First-principles data

[DFT (r2SCAN)] HgGa2SiAs4 [I-4]: V/N = 23.4 Å³/atom
[DFT (r2SCAN)] Li3UO3N [C2/m]: V/N = 11.2 Å³/atom
[DFT (r2SCAN)] Sc5S4Cl2 [R-3m]: V/N = 19.4 Å³/atom
[hybrid DFT (HSE06)] Ta2Au3Cu3Se8 [R3m, #160]: V/N = 30.6 Å³/atom
[DFT (r2SCAN)] CoGdO3 [R-3c, #167]: V/N = 10.4 Å³/atom
[DFT (PBEsol)] Cu5LiCs2Se6 [P4_2/nnm, #134]: V/N = 22.4 Å³/atom
[DFT (r2SCAN)] dimagnesium carbide [P4_2/mnm, #136]: V/N = 15.0 Å³/atom
[DFT (r2SCAN)] CrMgKO4F [Pna2_1, #33]: V/N = 15.4 Å³/atom
[DFT (r2SCAN)] Ni4La5C4 [I-4m2, #119]: V/N = 19.5 Å³/atom
[DFT (r2SCAN)] AuBaF [P4/nmm, #129]: V/N = 24.5 Å³/atom
[r2SCAN+rVV10] BPH4 [P3_1, #144]: V/N = 11.4 Å³/atom
[DFT (PBEsol)] Fe4ThSb12 [Im-3, #204]: V/N = 21.6 Å³/atom